{"compound": "Ag₂Au₄In", "space_group": "Cm", "method": "PET-OMAD-S (machine-learned potential)", "bulk elastic modulus [GPa]": 128}
{"compound": "Ti₃Pt₂CoAl₃", "space_group": "P6̄2m", "method": "r²SCAN+rVV10", "formation energy [eV per atom]": -0.81}
{"compound": "Ni₃PtSi₈", "space_group": "Pm3̄m", "method": "LAK", "average volume per atom [Å³ per atom]": 14.0}
{"compound": "Ba2AgO4", "space_group": "I4/mmm", "method": "HSE06 hybrid DFT", "average volume per atom [Å³ per atom]": 16.0}
{"compound": "Rb₂Ca₂SbBi", "space_group": "P4mm", "system": "-1.5% uniaxial strain along [100]", "method": "r2SCAN meta-GGA", "frequency of the lowest Γ-point optical mode (negative values denote imaginary frequencies) [cm-1]": 45.70, "direction-averaged optical dielectric constant": 5.721, "direction-averaged n(0)": 2.392}
{"compound": "LaTaTe₄", "space_group": "Cmc2₁", "method": "MACE-MPA-0 (machine-learned potential)", "average volume per atom [Å³ per atom]": 32.3}
{"compound": "Hg₄As₅P₃", "space_group": "P1", "method": "HISS", "calculated band-gap energy [eV]": 1.65}
{"compound": "NaAuF₂", "space_group": "P6₃/mmc", "method": "r2SCAN meta-GGA", "m_e* [m_e]": 0.66}
{"compound": "LaCuN", "space_group": "P4/nmm", "method": "DFT (PBEsol)", "density of electronic states g(E) within roughly 0.2 eV on either side of the Fermi level [states/eV per atom]": 0.358, "directionally averaged bare plasma frequency [eV]": 3.874, "Drude plasma frequency for light polarized in the basal plane [eV]": 2.853, "intraband plasma energy for polarisation parallel to the c axis [eV]": 5.362, "(ρλ)_avg over directions [10⁻¹⁶ Ω m²]": 17.86, "basal-plane ρλ [10⁻¹⁶ Ω m²]": 35.45}
{"compound": "CaTiO₃", "space_group": "R3̄", "expt.": "CaTiO3 (Pnma): formation enthalpy -1660.6 kJ/mol (298 K)", "method": "HSE06 hybrid DFT", "formation energy [eV per atom]": -3.28}
{"compound": "SrIn₄Bi₂", "space_group": "C2/m", "system": "on the lattice of BaIn4Bi2", "method": "PET-OMAD-S (machine-learned potential)", "remark": "doubtful: it relaxed to a cell whose proportions differ from the given one's by over 8%; without LO-TO splitting", "ω_max(Γ) [cm-1]": 116}
{"compound": "VRhSn", "space_group": "F4̄3m", "system": "on the lattice of TaRhSn", "method": "N12-SX", "calculated minimum direct band gap [eV]": 1.573}
{"compound": "Au₃Ag", "space_group": "I4/mmm", "method": "DFT (PBEsol)", "phonon-induced electrical resistivity parallel to the basal plane at 300 K [μΩ-cm]": 2.873, "ρ_ph(300 K) along c [μΩ-cm]": 2.608, "dimensionless electron–phonon coupling λ_el-ph": 0.162, "electron MFP at 300 K [nm]": 34.61}
{"compound": "HfPdPtAu", "space_group": "F222", "method": "HSE06 hybrid DFT", "average volume per atom [Å³ per atom]": 16.6}
{"compound": "Co2Pd5Pt", "space_group": "I4/mmm", "method": "EAM (force field)", "bulk elastic modulus [GPa]": 213}
{"compound": "CsHg₂InSe₄", "space_group": "I222", "method": "AM05", "directionally averaged hole effective mass (harmonic mean) [m_e]": 1.445}